crystal; symmetry; system; theory; remark; result
tetragonal Rb₂AgCuBr₄Cl₂; I4/mmm; -; GGA-PBEsol; -; "calculated largest E_g near the Fermi energy 1.590 eV; calculated gap between the highest occupied and lowest unoccupied levels 0.000 eV"
monoclinic Ge₈S₃Se₃Te₂; Cm; germanium-site lead (site 2 of 6), 1 out of 16; HISS; -; "calculated largest E_g near the Fermi energy 1.353 eV; calculated gap between the highest occupied and lowest unoccupied levels 1.353 eV"
tetragonal Nb₄Co₅Sb₅; I4̄; niobium-site titanium, 1 out of 8; B3PW91; doubtful: the moment doesn't fit the electron count, so bands are partly filled on this k-mesh; "calculated largest E_g near the Fermi energy 1.381 eV; calculated gap between the highest occupied and lowest unoccupied levels 0.000 eV; net spin magnetisation per cell 0.501 Bohr magnetons; highest spin magnetic moment among all atomic sites 0.080 Bohr magnetons"
trigonal RbSe; P31m; selenium-site tellurium (site 2 of 2), 1 out of 18; r²SCAN; -; "calculated largest E_g near the Fermi energy 1.184 eV; calculated gap between the highest occupied and lowest unoccupied levels 1.184 eV"